DFT results

Compound  Space group  Case  Method  Result
TiHf₂Mg₂  I4/mmm  -  MACE-MPA-0 (machine-learned potential)  shear modulus (Hill average) 33.04 GPa; Young's modulus (Hill average) 85.03 GPa; elastic constant C11 138.3 GPa; elastic constant C12 17.71 GPa; elastic constant C13 52.54 GPa; elastic constant C33 80.55 GPa
K2HfH6  P-62m  +1.5% biaxial strain in the (0001) plane, other dimensions held  N12-SX  calculated band gap 4.99 eV